Simulation summary

SrInReO6 in P-31c, trigonal by DFT-HSE06 → calculated E_g 3.0 eV